the reaction CH3CH2C(O)CHCHCHCHCH* + O* → CH3CH2C(O)CHCHCCHCH* + OH* on Mo(110)
functional: RPBE//rev-vdW-DF2
remark: not checked against measurements
reaction energy (each species adsorbed separately): 0.72 eV

hydrogen-terminated Si(001)-2×1 surface with SB steps in the rebonded configuration, reaction SiHSiH3(g) + H* → SiH2(SiH3)* (insertion in a surface bond) at a surface Si atom that is rebonded to a step, 4.73 nm² simulation cell
functional: HSE06-D3(BJ)//r2SCAN+rVV10
remark: not checked against measurements; a structure isn't fully relaxed
reaction energy (from the separated reactants to the product): -3.19 eV

clean Ru(0001), reaction Ru(tmm)(CO)3 → Ru(tmm)(CO)3* (between the inhibitors; Ru(tmm)(CO)3 = tricarbonyl(trimethylenemethane)ruthenium) at a full inhibitor layer of pivalic acid (bound by tBuCOOH → C5H9O2* + ½ H2; 3.8 per nm²), less one molecule per cell,, 1.57 nm² periodic slab model
functional: optB88-vdW//r2SCAN+rVV10
remark: not checked against measurements; the inhibitors move aside, over an unknown barrier
reaction energy (from the separated reactants to the adsorbed products): -1.76 eV

SiO$_{2}$(101) surface (α-cristobalite) bearing 4.9 OH/nm² as single silanols, reaction O-Mg(C5H5)* + NH3 → O-Mg(NH2)* + CpH (co-reactant's ligand exchange; following O-H* + MgCp2 → O-Mg(C5H5)* + CpH; the grafted Mg is bonded to one O and one OH of the surface), 1.63 nm² simulation cell
functional: r2SCAN+rVV10
remark: not checked against measurements; other bonds change too
reaction energy (from the separated reactants to the separated products): -0.59 eV
reaction energy (from the separated reactants to the adsorbed products, before desorption): -1.19 eV
desorption energy of the gaseous product: 0.61 eV

reaction Rh(cod)(Cp)* + H* → Rh(cod)* + CpH* on Rh(211), cod: 1,5-cyclooctadiene
functional: rev-vdW-DF2
remark: this method puts whole depositions too far uphill
reaction energy (each species adsorbed separately): -1.32 eV

clean W(110), reaction [C2H5O]* + Mo(PhEt)2 → [C2H5O]Mo(PhEt)* + PhEt (Mo(PhEt)2 = bis(ethylbenzene)molybdenum) at a full inhibitor layer of ethanol (bound by EtOH → C2H5O* + ½ H2; 6.7 per nm²), less one molecule per cell,, 1.48 nm² periodic slab model
functional: r2SCAN+rVV10
remark: not checked against measurements; the reference layer relaxed to a lower form
reaction energy (from the separated reactants to the separated products): 2.59 eV

elementary step MoNI$_{3}$* + H* → MoNI$_{2}$* + HI* on β-Mo$_{2}$N(001) with mixed Mo/N termination
functional: RPBE//rev-vdW-DF2
remark: this method puts whole depositions too far uphill; the program warned about an electronic state
reaction energy (each species adsorbed separately): 1.74 eV

(0001) surface of β-Si$_{3}$N$_{4}$ with 6.0 OH and 6.0 NH groups per square nanometre, reaction O-H* + Hf(MeCp)2Me(OMe) → O-Hf(MeCp)2(OMe)* + CH4 (Hf(MeCp)2Me(OMe) = methoxo(methyl)bis(methylcyclopentadienyl)hafnium), 1.50 nm² periodic slab model
functional: ωB97M-V//r2SCAN+rVV10
remark: not checked against measurements; the slab has a lower form
reaction energy (from the separated reactants to the adsorbed products): -2.68 eV
reaction energy (from the separated reactants to the separated products): -2.49 eV
reaction energy (from the separated reactants to the separated products, with the surface annealed): -2.62 eV
desorption energy of the gaseous product: 0.19 eV

reaction NbCp(CO)4* → NbCp(CO)3* + CO* on Si-terminated NbSi2(10-12)
functional: optB88-vdW//rev-vdW-DF2
remark: this method puts whole depositions too far uphill; the surface itself rearranges
reaction energy (each species adsorbed separately): -1.44 eV

elementary step CH$_{2}$CCH$_{2}$* + * → CH$_{2}$CCH* + H* on Ir(111)
functional: r2SCAN+rVV10//rev-vdW-DF2
remark: not checked against measurements
reaction energy (each species adsorbed separately): -0.20 eV

amorphous Al$_{2}$O$_{3}$ surface with an OH density of 7.2 nm⁻², reaction SiMe2(nOct)(NMe2) → SiMe2(nOct)* + NMe2* (SiMe2(nOct)(NMe2) = (dimethylamino)dimethyl(octyl)silane), 2.22 nm² periodic slab model
functional: HSE06-D3(BJ)//r2SCAN+rVV10
remark: not checked against measurements; one patch of a glass that a learned potential made; other bonds change too; the slab has a lower form
reaction energy (from the separated reactants to the adsorbed products): -0.85 eV

the reaction Al(iPr-amd)(CH3)* → Al(iPr-amd)* + CH3* on Cu(111), iPr-amd: N,N'-diisopropylacetamidinate
functional: r2SCAN+rVV10//rev-vdW-DF2
remark: this method puts whole depositions too far uphill
reaction energy (each species adsorbed separately): 0.26 eV

SiCl$_{3}$OC(CH$_{3}$)(CHC(CH$_{3}$)(O))(a) → SiCl$_{2}$OC(CH$_{3}$)(CHC(CH$_{3}$)(O))(a) + Cl(a) on NiSi (111) with Ni/Si termination
functional: rev-vdW-DF2
remark: not checked against measurements; a lower, chelated state may have been missed; the surface itself rearranges
reaction energy (each species adsorbed separately): -1.63 eV